DFT results

| Formula | Method | Remark | Result |
|---|---|---|---|
| Pt₃Ge(112)/NbC(100) stack | r2SCAN+rVV10 | - | work per unit area to separate the interface into two free surfaces 2.51 J/m^2; shortest distance across the interface 1.99 Å; Φ(Pt₃Ge) − Φ(NbC) 1.22 eV |
| Ni₃S₂(10-11)/Si(110) stack | r2SCAN+rVV10 | - | shortest distance across the interface 2.24 Å; interface dipole potential step ΔV -0.20 eV |
| I4/m Ti5Se4(100) on Fd-3m HfMo2(111) | r2SCAN+rVV10 | - | work per unit area to separate the interface into two free surfaces 2.35 J/m^2; shortest distance across the interface 2.46 Å; Φ(Ti₅Se₄) − Φ(HfMo₂) -0.17 eV |
| SrSn(010)/Si₂CN₄(100) stack | r2SCAN+rVV10 | - | shortest distance across the interface 2.74 Å; interface dipole potential step ΔV -0.58 eV |
| Ag(111)/ML WSe₂ | r2SCAN+rVV10 | - | unrelaxed work of separation W_sep 0.624 J/m^2; vertical separation dz at the interface 2.848 Å; contact work function 4.564 eV; change in E_vac after adding the 2D layer -0.547 eV |
| Bi₂O₃(010)/YTaO₄(001) stack | r2SCAN+rVV10 | - | work per unit area to separate the interface into two free surfaces 0.87 J/m^2; shortest distance across the interface 2.04 Å; interface dipole potential step ΔV -1.56 eV |
| largely disordered PbZr on amorphous HfO2 with 2 O/nm² between them | r2SCAN with HSE06 band edges | a learned potential made the glass; doubtful | hole barrier height 4.303 eV |
| film of YZn₃ on GaP(100) | r²SCAN | - | γ_int 0.05 J/m^2 |
| amorphous Nb0.9Al0.1O2.4 on Ge | r2SCAN with hybrid band edges | a learned potential made the glass; this method failed its lab check | conduction band offset (CBO, barrier for electrons) 1.015 eV; valence band offset (VBO, barrier for holes) 3.721 eV |
| monoclinic Ga₂O₃(100)/InGaP₂(100) [zincblende (110)] stack | r2SCAN+rVV10 | - | work per unit area to separate the interface into two free surfaces 0.51 J/m^2; shortest distance across the interface 2.35 Å; interface dipole potential step ΔV 0.32 eV |
| In0.5Ga0.5As0.1875P0.8125/InAs0.25P0.75 on InP(110) | HSE06 + spin-orbit coupling | - | ΔEc (InAs₀.₂₅P₀.₇₅ relative to In₀.₅Ga₀.₅As₀.₁₈₇₅P₀.₈₁₂₅) -0.009 eV; ΔEv (In₀.₅Ga₀.₅As₀.₁₈₇₅P₀.₈₁₂₅ relative to InAs₀.₂₅P₀.₇₅) 0.033 eV; computed band gap of In₀.₅Ga₀.₅As₀.₁₈₇₅P₀.₈₁₂₅ 1.090 eV; computed band gap of InAs₀.₂₅P₀.₇₅ 1.114 eV |
| CaAl₄O₇(100)/tetragonal GeO₂(101) interface | r2SCAN+rVV10 with HSE06 band edges | - | ΔEv (CaAl₄O₇ relative to GeO₂) 0.27 eV; ΔEc (CaAl₄O₇ relative to GeO₂) 2.40 eV |